Relaxed structures from a DFT study of Ta on Hf's site near the interface of amorphous HfO2 on amorphous SiO2

They can include metastable forms and reference structures, such as a clean host or a free molecule. Learned potentials proposed many of the starting structures, and made any amorphous part.

A periodic cell (Hf39O150Si35Ta, charge -2, net moment 1 μB), relaxed in r2SCAN:
225
Lattice="11 0 0 0 11 0 0 0 24.3671" pbc="T T T"
O 6.988 3.635 0.008
Si 7.979 2.352 0.153
Hf 7.855 7.333 0.184
Ta 3.057 10.699 0.151
O 1.117 3.448 0.634
O 7.042 1.218 0.902
Hf 4.14 7.585 0.914
Hf 10.856 10.208 1.004
O 9.268 2.794 1.071
O 1.911 7.364 1.075
Hf 10.468 4.609 1.185
O 6.121 8.046 1.176
O 1.485 0.354 1.304
O 9.019 8.679 1.326
Hf 7.327 10.097 1.487
O 8.566 5.842 1.558
O 3.94 0.869 1.835
O 3.399 9.365 1.844
O 9.153 0.125 1.892
Hf 2.26 2.172 2.035
O 4.247 3.357 2.448
O 0.498 5.79 2.4
Hf 5.652 1.907 2.622
O 3.661 6.68 2.681
O 0.249 8.98 2.704
O 5.855 10.76 2.897
O 0.249 1.749 3.023
O 7.383 2.955 2.963
Hf 9.272 1.856 3.062
Hf 1.694 7.542 3.101
O 9.774 4.084 3.286
Hf 7.855 4.926 3.283
Hf 9.394 8.233 3.334
O 7.585 9.085 3.265
O 1.837 3.648 3.454
Hf 3.716 10.473 3.466
Hf 3.911 4.953 3.685
O 5.951 5.369 3.757
O 2.565 1.034 3.925
O 8.196 0.546 4.3
Hf 0.37 5.009 4.349
O 8.357 6.648 4.355
O 10.916 7.121 4.424
O 2.743 8.78 4.435
O 5.345 1.669 4.578
O 2.17 5.971 4.67
Hf 6.684 10.035 4.803
Hf 1.123 2.001 4.947
O 9.971 2.276 5.218
O 9.306 9.103 5.237
O 4.705 10.157 5.198
O 3.905 3.865 5.424
O 6.131 8.127 5.409
O 7.653 4.392 5.511
O 0.289 0.154 5.614
O 4.446 6.275 5.634
Hf 6.488 6.175 5.709
O 1.24 3.839 5.857
Hf 9.194 0.335 6.027
O 10.172 5.299 6.07
Hf 4.083 8.345 6.062
Hf 9.789 7.306 6.173
Hf 4.452 2.122 6.284
O 2.438 1.594 6.613
Hf 9.113 3.583 6.586
Hf 2.736 5.148 6.601
O 7.295 10.62 6.652
O 8.028 6.786 7.073
O 0.424 8.029 7.141
Hf 0.823 10.067 7.146
O 8.352 1.803 7.151
O 2.76 9.677 7.329
O 4.883 0.505 7.524
O 3.137 7.012 7.481
O 5.887 2.83 7.579
O 9.806 10.287 7.718
O 5.063 8.711 7.865
O 10.992 3.015 8.047
O 3.377 3.672 7.993
O 1.229 5.5 8.061
O 5.81 5.721 8.058
Hf 6.764 0.928 8.197
Hf 1.833 2.217 8.463
O 8.789 4.193 8.521
O 0.888 0.414 8.641
Hf 1.641 7.41 8.785
Hf 7.776 5.994 8.928
Hf 4.003 10.294 8.912
Hf 5.096 3.96 9.208
Hf 10.816 4.605 9.257
O 9.754 6.45 9.321
Hf 4.88 7.335 9.294
O 3.31 1.228 9.491
O 8.427 1.068 9.628
O 0.402 8.92 9.62
O 6.087 10.397 9.577
O 3.17 8.462 9.67
Hf 10.105 10.747 9.689
O 6.915 7.545 9.81
O 3.793 5.754 9.924
O 5.959 2.153 10.033
O 6.855 4.585 10.182
O 1.389 3.521 10.289
Hf 7.982 2.878 10.522
O 1.068 6.27 10.529
O 9.039 9.225 10.63
O 9.838 3.665 10.916
Hf 10.404 7.651 10.919
O 3.993 3.598 11.001
Hf 7.039 9.314 10.966
O 10.841 0.871 11.099
O 5.116 8.284 11.291
O 3.88 10.543 11.26
Hf 4.203 1.626 11.35
Hf 2.596 5.032 11.417
Hf 0.281 2.573 11.874
O 9.028 6.605 12.005
Si 4.176 9.265 12.193
O 7.327 10.84 12.161
O 2.382 1.848 12.325
O 7.846 2.396 12.395
O 0.337 8.014 12.597
O 5.42 1.531 12.889
Si 6.987 1.159 13.012
O 1.024 4.325 12.957
O 3.493 5.864 12.987
O 7.27 8.185 12.997
O 2.94 8.652 13.042
Si 8.422 7.073 13.397
O 5.205 9.718 13.404
Si 1.868 1.407 13.828
O 0.336 1.873 13.766
O 2.019 10.839 14.025
Si 0.065 7.664 14.135
Si 6.159 8.655 14.143
O 9.649 4.155 14.29
O 7.741 5.903 14.278
Si 4.326 6.017 14.349
Si 0.247 4.583 14.392
O 5.354 7.291 14.408
O 9.467 7.862 14.369
Si 2.348 9.331 14.403
O 7.42 0.912 14.556
O 5.1 4.603 14.599
O 0.415 6.17 14.593
O 2.813 2.165 14.881
O 1.014 8.644 14.991
Si 8.442 4.768 15.206
O 7.037 9.376 15.299
O 3.444 9.295 15.594
O 3.453 6.262 15.713
Si 7.647 10.854 15.731
O 7.245 3.823 15.8
O 0.753 3.927 15.781
Si 5.62 3.915 15.977
O 9.196 10.939 16.233
O 4.955 2.459 16.28
Si 3.402 2.002 16.373
O 9.223 5.42 16.463
O 0.296 1.487 16.802
O 3.091 0.516 16.9
O 6.808 0.275 17.037
Si 0.904 2.989 17.081
Si 3.364 9.944 17.075
O 5.064 4.838 17.21
Si 4.178 6.21 17.171
Si 10.008 0.702 17.424
O 2.505 2.936 17.353
O 5.267 7.386 17.411
O 4.749 9.877 17.828
Si 8.938 5.76 18.014
O 2.339 9.075 17.973
O 7.552 6.517 18.095
O 9.158 1.863 18.211
Si 6.197 10.373 18.21
O 3.064 6.475 18.309
O 0.167 3.523 18.43
Si 6.418 7.52 18.549
O 7.041 9.019 18.501
O 10.119 6.676 18.595
O 10.403 10.622 18.558
O 8.734 4.39 18.833
Si 2.592 7.867 19.045
Si 9.711 3.14 19.064
O 6.091 0.26 19.52
O 1.247 7.531 19.804
O 5.902 7.113 20.026
Si 10.68 7.294 19.982
O 3.673 8.383 20.134
Si 10.046 10.328 20.124
O 10.014 8.728 20.317
O 8.561 10.858 20.482
Si 7.117 0.535 20.718
O 9.732 2.881 20.67
O 7.265 2.131 20.772
O 0.16 0.091 21.015
Si 4.735 7.586 21.07
O 10.411 6.241 21.172
Si 8.414 2.871 21.628
O 3.957 6.317 21.689
O 6.409 0.02 22.047
O 7.834 4.328 21.981
O 5.438 8.555 22.158
Si 0.657 0.546 22.503
O 0.876 2.179 22.599
O 5.184 4.201 22.558
O 2.558 4.24 22.799
Si 10.505 6.592 22.767
O 2.134 10.933 22.833
Si 3.901 5.171 22.853
O 8.575 2.043 23.028
O 0.923 7.361 22.96
Si 6.017 9.808 23.018
Si 6.662 4.591 23.084
O 9.246 7.486 23.168
O 6.729 6.118 23.492
O 10.585 0.03 23.583
Si 1.887 2.985 23.583
O 10.456 5.27 23.72
O 3.096 8.675 23.767
O 7.368 9.411 23.847
O 5.008 10.375 24.134
Si 1.47 8.338 24.175
O 2.955 1.997 24.301
O 4.052 5.88 24.277

A periodic cell (Hf39O150Si35Ta, net moment 1 μB), relaxed in r2SCAN:
225
Lattice="11 0 0 0 11 0 0 0 24.3671" pbc="T T T"
O 7.037 3.748 0.054
Si 7.944 2.399 0.179
Hf 8.062 7.405 0.166
Ta 3.282 10.78 0.173
O 1.178 3.346 0.616
O 6.937 1.298 0.884
Hf 4.349 7.614 0.894
O 9.245 2.802 1.103
O 1.04 8.296 1.081
Hf 10.527 4.535 1.187
O 6.257 8.078 1.189
O 1.755 0.056 1.346
O 9.08 8.81 1.379
Hf 7.236 10.137 1.472
Hf 10.777 10.434 1.478
O 8.671 5.969 1.619
O 3.993 0.908 1.819
O 3.665 9.375 1.757
O 8.942 0.211 1.912
Hf 2.215 2.078 2.05
O 0.641 5.773 2.287
O 3.436 6.736 2.445
O 4.087 3.389 2.539
O 0.107 1.284 2.702
Hf 5.612 1.985 2.692
O 5.842 10.842 2.922
O 7.346 3.017 2.973
Hf 9.208 1.894 3.108
Hf 1.499 7.636 3.067
O 0.069 9.231 3.133
O 9.768 4.1 3.236
Hf 7.866 4.985 3.272
O 7.499 9.131 3.266
O 1.417 3.359 3.425
Hf 9.27 8.249 3.384
Hf 3.7 10.447 3.453
O 5.954 5.51 3.642
Hf 3.981 5.128 3.666
O 2.52 1.007 3.891
O 8.174 0.575 4.338
Hf 0.388 4.952 4.324
O 10.855 7.062 4.328
O 2.732 8.76 4.311
O 8.294 6.666 4.412
O 5.345 1.708 4.629
O 2.172 5.943 4.568
Hf 6.648 10.087 4.833
Hf 1.149 1.951 5.038
O 10.022 2.288 5.129
O 4.655 10.172 5.179
O 3.877 3.887 5.311
O 9.214 9.073 5.299
O 6.115 8.162 5.429
O 7.63 4.409 5.466
O 4.451 6.292 5.558
O 0.29 0.13 5.687
Hf 6.52 6.22 5.749
O 1.275 3.853 5.838
Hf 9.202 0.288 6.046
O 10.175 5.275 6.019
Hf 4.074 8.365 6.072
Hf 9.802 7.281 6.177
Hf 4.463 2.216 6.338
O 2.444 1.627 6.618
Hf 9.095 3.584 6.568
Hf 2.747 5.144 6.569
O 7.282 10.629 6.674
O 8.389 1.795 7.119
O 8.051 6.803 7.082
O 0.445 8.002 7.098
Hf 0.808 10.039 7.242
O 2.765 9.706 7.303
O 3.124 7.019 7.418
O 4.887 0.551 7.511
O 5.94 2.874 7.587
O 5.062 8.719 7.842
O 9.783 10.288 7.755
O 3.433 3.673 7.928
O 0 3.017 7.996
O 1.256 5.477 8.035
O 5.839 5.758 8.026
Hf 6.774 0.954 8.204
Hf 1.834 2.226 8.507
O 8.796 4.217 8.472
O 0.884 0.443 8.685
Hf 1.665 7.385 8.778
Hf 7.803 6.02 8.948
Hf 4.024 10.32 8.91
Hf 5.116 3.991 9.226
Hf 10.824 4.6 9.228
O 9.791 6.459 9.279
Hf 4.901 7.358 9.301
O 3.334 1.248 9.491
O 0.424 8.92 9.549
O 8.436 1.106 9.622
O 3.184 8.471 9.634
O 6.093 10.414 9.557
Hf 10.082 10.788 9.723
O 6.932 7.578 9.792
O 3.811 5.765 9.896
O 5.969 2.181 10.038
O 6.872 4.616 10.178
O 1.397 3.512 10.261
Hf 7.983 2.899 10.55
O 1.089 6.262 10.503
O 9.063 9.239 10.636
O 9.85 3.677 10.885
Hf 10.43 7.662 10.898
O 4.001 3.615 10.993
Hf 7.053 9.331 10.974
O 10.83 0.882 11.138
O 5.125 8.303 11.273
O 3.902 10.56 11.252
Hf 4.22 1.64 11.376
Hf 2.606 5.046 11.432
Hf 0.287 2.592 11.891
O 9.034 6.612 11.942
O 7.356 10.882 12.116
Si 4.2 9.285 12.197
O 2.391 1.871 12.325
O 7.865 2.428 12.414
O 0.383 7.974 12.566
O 5.453 1.539 12.901
Si 7.024 1.17 13.022
O 1.044 4.342 12.951
O 3.504 5.888 12.978
O 7.293 8.192 12.96
O 2.971 8.675 13.048
Si 8.443 7.068 13.351
O 5.255 9.731 13.386
Si 1.886 1.428 13.837
O 0.352 1.892 13.773
O 2.053 10.861 14.023
Si 0.099 7.657 14.115
Si 6.196 8.654 14.13
O 7.755 5.905 14.23
O 9.668 4.178 14.275
Si 4.337 6.037 14.348
O 9.497 7.85 14.313
Si 0.266 4.59 14.403
O 5.376 7.302 14.387
Si 2.371 9.352 14.41
O 7.522 0.881 14.534
O 5.096 4.618 14.594
O 0.457 6.175 14.605
O 2.826 2.196 14.883
O 1.024 8.665 14.963
Si 8.447 4.783 15.185
O 7.094 9.351 15.28
O 3.456 9.309 15.611
O 3.473 6.302 15.714
Si 7.683 10.832 15.731
O 7.25 3.839 15.776
O 0.744 3.915 15.79
Si 5.627 3.938 15.974
O 4.962 2.487 16.288
O 9.196 10.89 16.341
Si 3.412 2.029 16.38
O 9.206 5.443 16.452
O 0.294 1.474 16.84
O 3.109 0.537 16.895
O 6.741 0.276 16.953
Si 0.901 2.983 17.097
Si 3.364 9.968 17.088
O 5.082 4.87 17.206
Si 4.201 6.246 17.171
O 2.503 2.946 17.363
O 5.306 7.409 17.41
Si 10.03 0.679 17.5
O 4.723 9.886 17.892
Si 8.95 5.75 18.014
O 2.321 9.108 17.983
O 7.604 6.566 18.153
Si 6.186 10.41 18.176
O 9.16 1.833 18.274
O 3.089 6.525 18.316
O 0.162 3.521 18.443
Si 6.45 7.566 18.549
O 7.051 9.074 18.495
O 10.173 6.61 18.606
O 10.479 10.645 18.671
O 8.723 4.374 18.823
Si 2.591 7.904 19.049
Si 9.712 3.137 19.084
O 6.145 0.359 19.448
O 1.254 7.575 19.84
O 5.923 7.18 20.037
Si 10.696 7.259 19.984
O 3.659 8.417 20.165
Si 10.045 10.267 20.198
O 9.954 8.658 20.326
O 8.576 10.858 20.518
Si 7.142 0.57 20.673
O 9.749 2.9 20.7
O 7.279 2.158 20.815
Si 4.726 7.589 21.055
O 10.494 6.183 21.181
O 0.117 10.902 21.241
O 3.943 6.305 21.648
Si 8.435 2.897 21.659
O 7.877 4.37 22
O 6.384 10.98 21.957
O 5.387 8.511 22.236
O 0.928 2.052 22.629
O 5.253 4.286 22.602
Si 0.671 0.419 22.672
O 2.636 4.153 22.802
Si 3.915 5.184 22.833
Si 10.629 6.354 22.785
Si 6.115 9.772 22.944
O 2.192 10.831 22.968
O 8.563 2.067 23.067
Si 6.734 4.684 23.112
O 1.161 6.844 23.144
O 9.575 7.451 23.292
O 6.851 6.219 23.519
Si 1.944 2.902 23.557
O 10.369 5.016 23.664
O 7.456 9.396 23.781
Si 1.456 8.277 23.862
O 3.078 8.644 23.896
O 10.729 10.984 23.903
O 5.149 10.385 24.124
O 4.011 5.953 24.237
O 3.023 1.891 24.275

A periodic cell (Hf39O150Si35Ta, charge -2, net moment 1 μB), relaxed in r2SCAN:
225
Lattice="11 0 0 0 11 0 0 0 24.3671" pbc="T T T"
O 7.043 3.755 0.092
Si 8.022 2.429 0.193
Hf 7.787 7.364 0.268
O 0.546 8.976 0.522
O 1.149 3.441 0.578
O 7.069 1.294 0.918
O 9.322 2.878 1.058
Hf 4.059 7.73 1.126
Hf 10.638 4.832 1.189
O 8.869 5.845 1.156
O 1.956 0.203 1.421
O 5.955 8.138 1.364
O 4.18 1.153 1.56
O 8.797 8.628 1.573
Hf 7.388 10.171 1.628
Hf 10.969 10.598 1.585
O 9.094 0.215 2.038
Hf 2.363 2.299 1.991
O 0.574 6.039 2.449
O 2.87 8.841 2.5
O 4.186 3.386 2.558
O 3.303 6.514 2.578
Hf 5.718 2.004 2.719
Hf 7.72 5.109 2.721
O 0.245 1.454 2.821
O 5.825 10.879 2.809
O 7.367 3.094 2.916
Hf 3.664 10.593 2.922
Hf 9.302 2.077 3.112
O 9.73 4.301 3.099
O 0.097 9.116 3.082
O 1.598 3.599 3.392
Hf 1.58 7.619 3.528
Hf 9.289 8.251 3.542
O 5.876 5.4 3.61
O 7.614 9.389 3.565
O 2.706 1.185 3.768
Hf 3.903 5.036 3.754
O 8.114 6.604 4.038
O 8.28 0.831 4.388
Hf 0.243 4.909 4.457
O 10.713 6.995 4.626
O 5.504 1.523 4.702
O 2.086 5.917 4.777
O 4.348 9.97 4.764
Hf 6.358 10.272 4.848
Hf 1.227 2.019 4.925
O 10.176 2.746 4.977
O 2.069 8.65 5.222
O 3.915 3.816 5.396
Hf 6.546 6.282 5.438
O 6.049 8.285 5.418
O 0.255 0.27 5.531
O 9.399 8.968 5.477
O 4.459 6.293 5.566
O 7.41 4.424 5.769
O 1.322 3.821 5.901
Hf 9.21 0.069 6.009
Hf 4.048 8.368 6.147
O 10.118 5.226 6.246
Hf 4.506 2.143 6.348
O 2.505 1.567 6.543
Hf 8.951 3.54 6.538
Hf 9.879 7.236 6.537
O 7.296 10.532 6.635
Hf 2.775 5.116 6.664
Hf 1.068 9.855 6.756
O 7.921 6.792 7.01
O 8.532 1.65 7.079
O 2.946 9.785 7.31
O 4.979 0.449 7.427
O 0.552 7.953 7.364
O 6.026 2.74 7.635
O 3.199 6.984 7.565
O 10.007 10.136 7.663
O 5.108 8.67 7.897
O 3.471 3.585 7.972
O 0.049 2.892 8.079
O 1.296 5.436 8.092
Hf 6.888 0.854 8.184
O 5.649 5.646 8.296
O 1.102 0.195 8.455
Hf 1.833 2.066 8.453
O 8.784 4.107 8.5
Hf 7.692 5.91 8.859
Hf 4.064 10.345 8.937
Hf 1.758 7.303 9.008
O 9.707 6.46 9.082
Hf 5.175 3.815 9.211
Hf 10.821 4.537 9.175
Hf 4.853 7.334 9.332
O 3.433 1.276 9.509
O 6.153 10.368 9.535
O 8.494 0.995 9.585
Hf 10.358 10.567 9.58
O 3.195 8.613 9.668
O 6.92 7.463 9.827
O 0.476 8.803 9.817
O 3.396 6.059 10.043
O 6.018 2.07 10.101
O 6.92 4.479 10.184
O 1.433 3.475 10.274
Hf 8.061 2.782 10.495
O 9.054 9.183 10.539
O 0.846 6.098 10.563
O 0.053 0.89 10.86
O 9.873 3.647 10.876
Hf 10.292 7.518 10.874
Hf 7.085 9.281 10.921
O 4.056 3.683 10.968
O 5.134 8.317 11.299
O 3.972 10.617 11.312
Hf 4.279 1.677 11.409
Hf 2.524 4.985 11.462
Hf 0.301 2.541 11.806
O 8.913 6.519 11.981
Si 4.202 9.298 12.206
O 7.301 10.764 12.176
O 2.445 1.933 12.346
O 8.001 2.279 12.379
O 0.259 7.928 12.531
O 5.524 1.578 12.936
Si 7.073 1.111 13.021
O 0.979 4.298 12.963
O 3.446 5.823 13.041
O 7.223 8.148 13.004
O 2.913 8.668 12.968
Si 8.351 7.012 13.382
O 5.173 9.705 13.479
O 0.327 1.813 13.695
Si 1.877 1.434 13.809
O 2.084 10.87 13.975
Si 0.009 7.644 14.077
Si 6.144 8.63 14.171
O 9.629 4.136 14.313
O 7.683 5.85 14.282
O 9.412 7.803 14.334
Si 2.301 9.336 14.324
Si 0.22 4.59 14.39
Si 4.298 5.992 14.383
O 5.325 7.272 14.45
O 7.55 0.843 14.555
O 5.082 4.582 14.638
O 0.401 6.176 14.586
O 2.768 2.203 14.903
O 0.93 8.697 14.879
Si 8.411 4.74 15.214
O 7.053 9.335 15.326
O 3.348 9.248 15.553
O 7.229 3.789 15.835
O 0.754 3.979 15.791
O 3.431 6.226 15.757
Si 7.699 10.802 15.755
Si 5.602 3.886 16.008
O 4.924 2.433 16.309
O 9.229 10.847 16.348
Si 3.362 2 16.385
O 9.197 5.43 16.451
O 0.286 1.554 16.719
O 3.02 0.504 16.874
O 6.82 0.283 17.019
Si 3.305 9.929 17.01
Si 0.893 3.034 17.079
Si 4.161 6.174 17.205
O 5.06 4.81 17.251
Si 10.069 0.741 17.424
O 2.487 2.942 17.381
O 5.236 7.362 17.446
O 4.728 9.865 17.684
Si 8.928 5.785 17.994
O 2.328 9.062 17.96
O 9.163 1.913 18.133
O 7.571 6.589 18.085
Si 6.13 10.393 18.154
O 3.046 6.45 18.348
O 0.149 3.539 18.445
O 6.964 9.054 18.526
O 10.135 6.661 18.581
Si 6.402 7.538 18.553
O 10.705 10.822 18.616
O 8.694 4.42 18.814
Si 9.67 3.167 19.038
Si 2.583 7.866 19.035
O 5.933 0.303 19.458
O 1.223 7.588 19.793
O 8.536 0.01 19.887
Si 10.653 7.354 19.945
O 5.925 7.113 20.042
Si 10.014 10.401 20.035
O 3.677 8.387 20.124
O 9.953 8.801 20.167
Si 7.141 0.511 20.493
O 9.598 2.9 20.648
O 7.143 2.076 20.823
Si 4.735 7.569 21.052
O 10.361 6.387 21.199
O 10.737 0.065 21.326
Si 8.285 2.894 21.621
O 3.939 6.305 21.645
O 6.956 10.586 21.762
O 7.656 4.335 21.967
O 5.367 8.518 22.205
O 0.926 2.104 22.537
O 0.906 7.834 22.622
Si 0.371 0.575 22.727
O 2.494 4.311 22.748
O 5.07 4.266 22.822
Si 10.573 6.826 22.77
Si 3.802 5.291 22.916
Si 6.146 9.781 22.854
O 8.531 2.116 23.029
O 1.695 10.527 22.968
Si 6.598 4.672 23.17
O 9.252 7.561 23.277
O 5.03 10.798 23.439
Si 1.851 3.039 23.499
O 6.646 6.225 23.471
Si 1.471 8.953 23.616
O 10.938 5.579 23.723
O 7.216 9.429 24.004
O 10.562 0.394 24.078
O 3.051 8.905 24.064
O 2.97 2.055 24.152
Ta 3.418 0.031 24.346
O 3.767 6.163 24.256

A periodic cell (Hf39O150Si35Ta, charge -2, net moment 1 μB), relaxed in r2SCAN:
225
Lattice="11 0 0 0 11 0 0 0 24.3671" pbc="T T T"
O 7.114 3.868 0.045
Hf 8.025 7.419 0.036
Si 8.028 2.475 0.173
O 0.596 9.057 0.467
O 1.125 3.481 0.62
O 7.064 1.328 0.843
O 9.338 2.914 1.03
O 8.841 5.904 1.113
Hf 10.628 4.86 1.209
O 1.942 0.248 1.323
Hf 4.454 7.472 1.337
O 4.239 1.038 1.52
O 6.296 6.625 1.483
Hf 10.96 10.634 1.537
O 8.64 8.656 1.553
O 5.25 9.281 1.709
Hf 7.278 10.258 1.666
O 9.082 0.247 2.04
Hf 2.352 2.241 1.999
O 2.794 8.824 2.413
O 4.113 3.381 2.472
Hf 7.491 5.23 2.545
O 0.622 6.018 2.464
O 3.41 6.521 2.697
O 0.275 1.507 2.796
Hf 5.69 2.121 2.825
O 7.366 3.172 2.836
Hf 3.808 10.447 2.841
O 5.984 0.15 3.032
O 0.018 9.087 3.022
Hf 9.315 2.138 3.092
O 9.675 4.373 3.076
O 1.69 3.615 3.432
Hf 1.546 7.659 3.5
Hf 9.22 8.251 3.52
O 7.568 9.42 3.581
O 2.759 1.129 3.731
O 5.793 5.179 3.725
Hf 3.748 4.91 3.8
O 7.984 6.583 3.96
O 8.356 0.921 4.417
Hf 0.201 4.904 4.469
O 10.625 6.99 4.592
O 4.352 9.965 4.739
O 5.517 1.732 4.811
O 2.027 5.926 4.802
Hf 1.285 2.015 4.922
O 10.226 2.819 4.944
Hf 6.351 10.255 4.922
O 2.046 8.659 5.203
Hf 6.501 6.21 5.445
O 6.022 8.253 5.416
O 9.373 8.984 5.441
O 0.267 0.29 5.526
O 3.862 3.815 5.468
O 4.416 6.279 5.595
O 1.31 3.813 5.927
O 7.418 4.425 5.903
Hf 9.227 0.076 5.996
Hf 4.03 8.338 6.145
O 10.125 5.253 6.272
Hf 4.503 2.17 6.448
Hf 9.866 7.263 6.524
O 2.501 1.56 6.571
Hf 8.999 3.532 6.57
Hf 2.735 5.128 6.701
O 7.333 10.524 6.666
Hf 1.073 9.867 6.754
O 7.919 6.821 6.992
O 8.556 1.647 7.097
O 2.947 9.785 7.303
O 5.014 0.418 7.406
O 0.548 7.96 7.362
O 3.172 7.001 7.578
O 6.027 2.735 7.726
O 10.021 10.124 7.655
O 5.102 8.663 7.889
O 3.458 3.601 8.013
O 0.026 2.907 8.088
O 1.272 5.447 8.127
Hf 6.911 0.853 8.202
O 5.638 5.65 8.293
O 1.097 0.198 8.461
Hf 1.812 2.073 8.471
O 8.785 4.111 8.528
Hf 7.686 5.912 8.828
Hf 4.07 10.342 8.925
Hf 1.743 7.317 9.024
O 9.69 6.461 9.12
Hf 10.799 4.545 9.208
Hf 5.164 3.839 9.261
Hf 4.854 7.334 9.332
O 3.444 1.276 9.488
O 6.16 10.367 9.539
O 8.487 1.009 9.61
Hf 10.355 10.564 9.577
O 3.196 8.617 9.674
O 6.927 7.463 9.82
O 0.468 8.807 9.83
O 3.401 6.047 10.037
O 6.007 2.081 10.166
O 6.914 4.5 10.199
O 1.417 3.471 10.279
Hf 8.037 2.793 10.531
O 9.049 9.188 10.547
O 0.841 6.11 10.589
O 0.053 0.888 10.851
O 9.86 3.646 10.908
Hf 10.279 7.524 10.897
Hf 7.084 9.279 10.932
O 4.036 3.674 10.997
O 5.142 8.303 11.293
O 3.975 10.608 11.292
Hf 4.275 1.664 11.414
Hf 2.51 4.983 11.457
Hf 0.291 2.531 11.814
O 8.931 6.526 12.036
Si 4.201 9.287 12.184
O 7.298 10.766 12.19
O 2.425 1.904 12.333
O 7.971 2.284 12.415
O 0.25 7.962 12.55
O 2.908 8.659 12.938
Si 7.048 1.105 13.046
O 5.494 1.557 12.961
O 0.987 4.284 12.963
O 3.458 5.822 13.006
O 7.237 8.16 13.029
Si 8.367 7.034 13.43
O 5.17 9.7 13.455
O 0.315 1.8 13.699
Si 1.866 1.416 13.8
O 2.061 10.851 13.971
Si 0.019 7.648 14.093
Si 6.129 8.632 14.173
O 9.628 4.13 14.301
O 7.705 5.879 14.344
Si 4.309 5.977 14.344
Si 2.317 9.321 14.305
Si 0.219 4.578 14.385
O 5.32 7.264 14.428
O 9.428 7.83 14.378
O 7.505 0.84 14.59
O 5.107 4.575 14.602
O 0.393 6.165 14.573
O 2.765 2.195 14.88
O 0.974 8.664 14.903
Si 8.433 4.734 15.232
O 7.008 9.339 15.35
O 3.408 9.251 15.497
O 3.407 6.189 15.696
O 7.24 3.789 15.839
O 0.752 3.956 15.78
Si 7.677 10.794 15.784
Si 5.61 3.877 15.978
O 4.932 2.422 16.273
O 9.227 10.813 16.327
Si 3.369 1.994 16.358
O 9.261 5.373 16.474
O 0.293 1.517 16.707
O 3.046 0.494 16.839
Si 3.339 9.922 16.956
O 6.848 0.264 17.092
Si 0.889 3.003 17.064
Si 4.125 6.141 17.145
O 5.033 4.788 17.215
Si 10.073 0.698 17.404
O 2.486 2.92 17.364
O 5.189 7.342 17.376
O 4.742 9.848 17.665
O 2.324 9.05 17.855
Si 8.9 5.732 18
O 7.51 6.484 17.96
O 9.155 1.863 18.101
Si 6.147 10.321 18.181
O 2.997 6.416 18.27
O 0.131 3.504 18.426
Si 6.378 7.464 18.463
O 6.984 8.962 18.461
O 10.7 10.782 18.604
O 10.028 6.638 18.686
O 8.66 4.362 18.806
Si 2.566 7.855 18.926
Si 9.65 3.116 19.008
O 5.92 0.1 19.567
O 1.207 7.615 19.683
O 5.901 7.029 19.949
O 8.525 10.933 19.876
Si 10.669 7.358 19.977
O 3.677 8.361 19.995
Si 10.029 10.395 20.042
O 9.985 8.802 20.238
Si 7.151 0.37 20.563
O 9.562 2.827 20.61
O 7.109 1.939 20.858
Si 4.699 7.518 20.925
O 10.724 0.145 21.297
O 10.57 6.43 21.285
O 3.893 6.269 21.53
Si 8.249 2.825 21.579
O 7.584 4.261 21.834
O 7.067 10.461 21.872
O 5.307 8.465 22.08
O 0.887 2.209 22.557
Si 0.363 0.648 22.703
O 1.225 7.904 22.685
O 2.479 4.416 22.813
Si 10.865 6.965 22.812
Si 6.046 9.685 22.816
O 5.082 4.4 22.894
Si 3.791 5.393 22.895
O 1.725 10.676 22.893
O 8.542 2.145 23.017
Si 6.653 4.741 23.082
O 6.893 6.305 23.194
O 9.534 7.777 23.233
O 4.913 10.74 23.265
Si 1.812 3.134 23.528
Si 1.77 9.055 23.74
O 0.04 5.719 23.818
O 10.544 0.437 24.046
O 2.966 2.162 24.146
O 6.925 9.221 24.093
Ta 3.357 0.165 24.203
O 3.795 6.396 24.152
